potassium tetraamidozincate (P$\bar{1}$, #2), hole transport by HSE06 + spin-orbit coupling → Seebeck coefficient at 900 K and a carrier concentration of 1e+18 cm⁻³ 756 μV K⁻¹, Seebeck coefficient at 900 K and a carrier concentration of 1e+19 cm⁻³ 558 μV K⁻¹, Seebeck coefficient at 900 K and a carrier concentration of 1e+20 cm⁻³ 360 μV K⁻¹, Seebeck coefficient at 900 K and a carrier concentration of 1e+21 cm⁻³ 166 μV K⁻¹
Ag$_{2}$GaAlS$_{4}$ (I$\bar{4}$, #82), conduction electrons by r2SCAN + spin-orbit coupling → Seebeck coefficient at 900 K and a carrier concentration of 1e+18 cm⁻³ -446 μV K⁻¹, Seebeck coefficient at 900 K and a carrier concentration of 1e+19 cm⁻³ -253 μV K⁻¹, Seebeck coefficient at 900 K and a carrier concentration of 1e+20 cm⁻³ -97 μV K⁻¹
ZrSe$_{5}$ (Cmcm, #63), conduction electrons by r2SCAN + spin-orbit coupling (remark: The undoped crystal's own electrons and holes change the coefficient by 10 μV/K or more up to 10¹⁸ per cm³ at 300 K, up to 10¹⁹ at 600 K and up to 10²⁰ at 900 K, and the second set's often at heavier doping and lower temperature too. Those values hang on the gap, and on giving electrons and holes the same relaxation time. r2SCAN usually makes a gap too narrow. HSE06 gives these bands a gap of 0.19 eV) → Seebeck coefficient at 900 K and a carrier concentration of 1e+18 cm⁻³ -38 μV K⁻¹, Seebeck coefficient at 900 K and a carrier concentration of 1e+19 cm⁻³ -70 μV K⁻¹, Seebeck coefficient at 900 K and a carrier concentration of 1e+20 cm⁻³ -164 μV K⁻¹, Seebeck coefficient at 900 K and a carrier concentration of 1e+21 cm⁻³ -58 μV K⁻¹
In$_{3}$AsTeSe$_{2}$ (Cm, #8), hole transport by r2SCAN + spin-orbit coupling (remark: The undoped crystal's own electrons and holes change the coefficient by 10 μV/K or more up to 10¹⁹ per cm³ at 900 K, and the second set's often at heavier doping and lower temperature too. Those values hang on the gap, and on giving electrons and holes the same relaxation time. r2SCAN usually makes a gap too narrow. HSE06 gives these bands a gap of 1.10 eV) → Seebeck coefficient at 900 K and a carrier concentration of 1e+18 cm⁻³ 54 μV K⁻¹, Seebeck coefficient at 900 K and a carrier concentration of 1e+19 cm⁻³ 457 μV K⁻¹, Seebeck coefficient at 900 K and a carrier concentration of 1e+20 cm⁻³ 277 μV K⁻¹, Seebeck coefficient at 900 K and a carrier concentration of 1e+21 cm⁻³ 87 μV K⁻¹
NbO$_{2}$I (Pnma, #62), hole transport by HSE06 + spin-orbit coupling → Seebeck coefficient at 900 K and a carrier concentration of 1e+18 cm⁻³ 731 μV K⁻¹, Seebeck coefficient at 900 K and a carrier concentration of 1e+19 cm⁻³ 533 μV K⁻¹, Seebeck coefficient at 900 K and a carrier concentration of 1e+20 cm⁻³ 336 μV K⁻¹, Seebeck coefficient at 900 K and a carrier concentration of 1e+21 cm⁻³ 149 μV K⁻¹
RhSbSe (P2$_{1}$3, #198), conduction electrons by r2SCAN + spin-orbit coupling (remark: The undoped crystal's own electrons and holes change the coefficient by 10 μV/K or more up to 10¹⁸ per cm³ at 600 K and up to 10¹⁹ at 900 K, and the second set's often at heavier doping and lower temperature too. Those values, of which some even have their sign reversed, hang on the gap, and on giving electrons and holes the same relaxation time. r2SCAN usually makes a gap too narrow. HSE06 gives these bands a gap of 1.13 eV) → Seebeck coefficient at 900 K and a carrier concentration of 1e+18 cm⁻³ 128 μV K⁻¹, Seebeck coefficient at 900 K and a carrier concentration of 1e+19 cm⁻³ -424 μV K⁻¹, Seebeck coefficient at 900 K and a carrier concentration of 1e+20 cm⁻³ -406 μV K⁻¹, Seebeck coefficient at 900 K and a carrier concentration of 1e+21 cm⁻³ -211 μV K⁻¹
Pb$_{2}$Te$_{3}$ (C2/c, #15), conduction electrons by r2SCAN + spin-orbit coupling (remark: The undoped crystal's own electrons and holes change the coefficient by 10 μV/K or more up to 10¹⁹ per cm³ at 600 K and up to 10²⁰ at 900 K, and the second set's often at heavier doping and lower temperature too. Those values, of which some even have their sign reversed, hang on the gap, and on giving electrons and holes the same relaxation time. r2SCAN usually makes a gap too narrow. HSE06 gives these bands a gap of 0.42 eV) → Seebeck coefficient at 900 K and a carrier concentration of 1e+18 cm⁻³ 2 μV K⁻¹, Seebeck coefficient at 900 K and a carrier concentration of 1e+19 cm⁻³ -45 μV K⁻¹, Seebeck coefficient at 900 K and a carrier concentration of 1e+20 cm⁻³ -197 μV K⁻¹, Seebeck coefficient at 900 K and a carrier concentration of 1e+21 cm⁻³ -93 μV K⁻¹
RuSi$_{4}$P$_{4}$ (P1, #1), hole transport by HSE06 + spin-orbit coupling → Seebeck coefficient at 900 K and a carrier concentration of 1e+18 cm⁻³ 757 μV K⁻¹, Seebeck coefficient at 900 K and a carrier concentration of 1e+19 cm⁻³ 559 μV K⁻¹, Seebeck coefficient at 900 K and a carrier concentration of 1e+20 cm⁻³ 362 μV K⁻¹, Seebeck coefficient at 900 K and a carrier concentration of 1e+21 cm⁻³ 174 μV K⁻¹
Sr$_{2}$(CN$_{2}$)Cl$_{2}$ (C2/m, #12), hole transport by r2SCAN + spin-orbit coupling → Seebeck coefficient at 900 K and a carrier concentration of 1e+18 cm⁻³ 858 μV K⁻¹, Seebeck coefficient at 900 K and a carrier concentration of 1e+19 cm⁻³ 660 μV K⁻¹, Seebeck coefficient at 900 K and a carrier concentration of 1e+20 cm⁻³ 461 μV K⁻¹, Seebeck coefficient at 900 K and a carrier concentration of 1e+21 cm⁻³ 262 μV K⁻¹
Ag2TeSe (Cm), electrons by r2SCAN + spin-orbit coupling (remark: The undoped crystal's own electrons and holes change the coefficient by 10 μV/K or more up to 10²¹ per cm³ at 300 K, up to 10²¹ at 600 K and up to 10²¹ at 900 K, and the second set's often at heavier doping and lower temperature too. Those values hang on the overlap, and on giving electrons and holes the same relaxation time. r2SCAN can close a real gap. HSE06 gives these bands no gap) → Seebeck coefficient at 900 K and a carrier concentration of 1e+18 cm⁻³ -26 μV K⁻¹, Seebeck coefficient at 900 K and a carrier concentration of 1e+19 cm⁻³ -26 μV K⁻¹, Seebeck coefficient at 900 K and a carrier concentration of 1e+20 cm⁻³ -27 μV K⁻¹, Seebeck coefficient at 900 K and a carrier concentration of 1e+21 cm⁻³ -33 μV K⁻¹
beta-lead tellurite, hole transport by r2SCAN + spin-orbit coupling → Seebeck coefficient at 900 K and a carrier concentration of 1e+18 cm⁻³ 815 μV K⁻¹, Seebeck coefficient at 900 K and a carrier concentration of 1e+19 cm⁻³ 617 μV K⁻¹, Seebeck coefficient at 900 K and a carrier concentration of 1e+20 cm⁻³ 418 μV K⁻¹, Seebeck coefficient at 900 K and a carrier concentration of 1e+21 cm⁻³ 219 μV K⁻¹
CaGa$_{2}$TeO$_{6}$ (C2/c, #15), hole transport by r2SCAN + spin-orbit coupling → Seebeck coefficient at 900 K and a carrier concentration of 1e+18 cm⁻³ 825 μV K⁻¹, Seebeck coefficient at 900 K and a carrier concentration of 1e+19 cm⁻³ 627 μV K⁻¹, Seebeck coefficient at 900 K and a carrier concentration of 1e+20 cm⁻³ 428 μV K⁻¹, Seebeck coefficient at 900 K and a carrier concentration of 1e+21 cm⁻³ 227 μV K⁻¹